Task: estimate the one-shot HSE06 on r2SCAN+rVV10 orbitals and geometries result for a free-standing (001) slab of monoclinic (P21/c) Hf0.5Zr0.5O2 with 6 cation layers (hafnium and zirconium occupying alternate planes, 1 HCl added to each face of the 27 Å² cell) (remark: not checked against measurements).
Answer: surface energy (mean of both faces, relative to the crystal and free HCl at 0 K) 0.4 J/m², energy relative to the bulk monoclinic (P21/c) phase and free HCl at 0 K 117.8 meV per cation, energy of the crystal that it was cut from relative to the bulk monoclinic (P21/c) phase 0.1 meV per cation and energy change from the bare film (per HCl taken up, negative if favorable) -1.856 eV

Task: estimate the r2SCAN on r2SCAN+rVV10 geometries result for a free-standing (010) film of 6 cation layers cut from polar orthorhombic (Pca21) HfO2 (polar axis c, at +3% biaxial strain, bare) (remark: not checked against measurements; it may have no barrier to the lower form; only metastable).
Answer: surface energy (mean of both faces, relative to the equally strained crystal) 1.9 J/m², energy relative to the bulk monoclinic (P21/c) phase without strain 678.7 meV per cation and magnitude of the difference between its faces' vacuum levels 0.00 eV

Q: What does r2SCAN+rVV10 give for a free-standing (010) slab of monoclinic (P21/c) ZrO2 with 6 cation layers (under -3% biaxial strain, clean surfaces) (remark: not checked against measurements)?
A: The surface energy (mean of both faces, relative to the equally strained crystal) is 1.6 J/m², the energy relative to the bulk monoclinic (P21/c) phase without strain is 480.0 meV per cation, the energy of the equally strained crystal that it was cut from relative to the bulk monoclinic (P21/c) phase without strain is 48.2 meV per cation and the magnitude of the difference between its faces' vacuum levels is 0.00 eV.